Calculated properties

* (101) face of α-cristobalite (SiO2) bearing 4.9 single silanols (≡Si–OH) per square nanometre, reaction O-H* + AlMe2Cl → O-AlMe2* + HCl (first ligand exchange), 1.63 nm² cell: RPBE//r²SCAN+rVV10 (remark: r2SCAN+rVV10 missed its lab check on barriers) activation energy, taken as the largest minimum-to-saddle rise 0.78 eV, ΔE‡ relative to separated reactants 0.27 eV, reverse energy barrier starting from an intermediate 0.57 eV, overall activation energy (maximum energy increase from any state to any later state, including desorption) 0.78 eV